Computed values

cubic rubidium calcium hydride (RbCaH3) [Pm-3m], substitutional Y impurity at the Ca site, 1/8 substitution
functional: DFT-r2SCAN
substitution energy: 0.9 eV

orthorhombic Ag2Cu3Al8(1 1 0) [Cmmm], 6.8 Å thick film
functional: DFT-PBEsol
surface energy: 1.2 J/m²

orthorhombic LaY3PtCu3 [Pmm2]
functional: MACE-MPA-0 (machine-learned potential)
shear modulus (Hill average): 20.62 GPa
Young's modulus (Hill average): 55.64 GPa
highest zone-centre vibration of the computed cell: 154.3 cm⁻¹
energy of mixing from Y4PtCu3 and La4PtCu3 in the Pmm2 structure: 5.425 meV/atom
Poisson's ratio (Hill average): 0.349
longitudinal speed of sound in a polycrystal: 3.524 km/s

WIr3 [Pm-3m], (111) surface, 8.9 Å film
functional: HSEsol
density of states within about 0.2 eV of the Fermi level: 0.435 states/eV per atom

Ni2Sn3, (0001) film, about 11 Å thick, with Au for the outermost Ni
functional: DFT-r2SCAN
calculated band gap: 0.0 eV

orthorhombic In2Ga3As2Sb3 [Imm2]
functional: DFT-PBEsol
remark: without LO-TO splitting
top optical phonon: 228 cm⁻¹

rhombohedral KUF6 [R-3]
functional: HISS
net moment: 0.1 μB per atom

Ga3AlP2Sb2 [Cmm2], neutral Ga vacancy (site 1 of 2), 32-atom cell
functional: DFT-r2SCAN
mean outward shift of the defect site's first shell of neighbours: -0.221 Å
largest shift of a host atom: 0.492 Å

tetragonal La2Ir4CuP3 [P-4m2], substitutional Ca impurity at the La site, 1/6 substitution
functional: DFT-HSE06
substitution energy: 1.1 eV

orthorhombic Fe2Co3Si3 [Amm2]
functional: DFT-HSE06
remark: doubtful: it includes the strain energy of another functional's geometry
energy of formation: -0.2 eV per atom

Ga2BiSbO8 [Cmmm], neutral Ga-on-Bi antisite, 48-atom cell
functional: DFT-PBEsol
remark: doubtful
net spin moment of the cell: 0.300 μB
largest spin moment on one atom: 0.131 μB

orthorhombic La3Cu(1 0 0) [Imm2], 3.6 Å thick film
functional: DFT-PBEsol
work function: 3.0 eV

tetragonal ScZrTaO6 [P42nm]
functional: SevenNet-l3i5 (machine-learned potential)
remark: without LO-TO splitting
top optical phonon: 785 cm⁻¹

Li2Cu2TiS4 [I-42m], (001) surface, 11.2 Å film
functional: DFT-PBEsol
calculated band gap: 1.7 eV

tetragonal Al4PAs3 [I-42m], neutral Al-on-As antisite (site 2 of 2), 64-site supercell
functional: WC
net spin moment of the cell: 1.994 μB
largest spin moment on one atom: 0.184 μB

diaspore-type HGaO2(0 1 0), 7.4 Å thick film
functional: DFT-PBEsol
electron affinity: 4.1 eV

orthorhombic RuIrCo3(0 1 0) [Imm2], 5.3 Å thick film
functional: DFT-HSE06
density of states within about 0.2 eV of the Fermi level: 0.351 states/eV per atom
spin polarisation near the Fermi level: -12.27 %
largest spin moment on one atom: 2.205 μB

cubic ZrAu2Ga [Fm-3m], substitutional Cu impurity at the Au site, 1/16 substitution
functional: DFT-r2SCAN
density of states within about 0.4 eV of the Fermi level: 0.325 states/eV per atom

tetragonal Ca2BiF(1 0 0) [P4/nmm], 11.6 Å thick film
functional: r2SCAN+D3(BJ)-ATM+SOC
ionization potential: 2.8 eV

orthorhombic Pb3SnSe3Te [Amm2], neutral Te vacancy defect, 32-atom host supercell, chemical potentials taken from the elemental phases
functional: PET-OMat-S (machine-learned potential)
defect formation energy: 2.0 eV

monoclinic barium calcium tungsten oxide (Ba2CaWO6) [C2/m], (0 1 0) facet, 11.8 Å thick film
functional: WC
remark: doubtful: it includes the strain energy of another functional's geometry
surface energy: 1.1 J/m²

trigonal AlInGa2O6 [P31]
functional: MACE-MPA-0 (machine-learned potential)
volume: 15 Å³ per atom

hexagonal HfCr6P4 [P-6m2], substitutional As impurity at the P site (6-fold site), 1/12 substitution
functional: PBEsol+DMFT
largest lasting moment of a d shell in the paramagnet: 1.364 μB
largest instantaneous moment of a d shell: 2.375 μB

YNiZn4 [P-6m2]
functional: MACE-MPA-0 (machine-learned potential)
bulk modulus: 91 GPa